DFT results

At the DFT (LDA) level, a 2D sheet of HfSn₂S₄Se₂ [C2/m] (1 layer) shows a conduction band minimum below the vacuum level of 5.82 eV. According to HSE06+D3(BJ), a sheet of Ni2SeS3 [P-3m1] (1 layer) has a conduction band minimum below the vacuum level of 5.02 eV. According to DFT (PBEsol), CsScMnBr₆(112̄0) [P312] (6.8 Å film) has a conduction band minimum below the vacuum level of 3.88 eV. According to DFT (r2SCAN), BaTiO₃(0 0 1) [P2₁/m] (18.9 Å film) has a conduction band minimum below the vacuum level of 1.19 eV. As measured, BaTiO3 (P4mm) has an electron affinity of 3.82 eV. According to DFT (PBEsol), MgZn₅O₆(1 0 0) [C2/m] (12.8 Å film) has a conduction band minimum below the vacuum level of 4.13 eV. At the r2SCAN+rVV10 level, LaCN₂F(1 1 0) [P2₁/m] (9.4 Å film) shows a conduction band minimum below the vacuum level of 2.14 eV. At the DFT (PBEsol) level, NaPSe₃(1 1 0) [C2/m] (12.0 Å film) shows a conduction band minimum below the vacuum level of 4.02 eV. At the HSE06+D3(BJ) level, a 2D sheet of Bi₂In₂Sb₂Te₉ [C2/m] (2 layers) shows a conduction band minimum below the vacuum level of 4.74 eV. At the DFT (r2SCAN) level, a sheet of InSb5Se4Te5 (remark: doubtful) shows a conduction band minimum below the vacuum level of 4.40 eV. At the r2SCAN+D3(BJ)-ATM level, the (100) surface of KAg2VO4 [I-42m] (14.5 Å film) shows a conduction band minimum below the vacuum level of 4.07 eV. According to r2SCAN+D3(BJ), a 2D sheet of Sb₂SSeTe [C2/m] (3 layers) has a conduction band minimum below the vacuum level of 4.66 eV. According to hybrid DFT (HSE06), Rb₂CaCl₂I₂(1 0 0) [I4/mmm] (5.3 Å film) has a conduction band minimum below the vacuum level of 1.53 eV.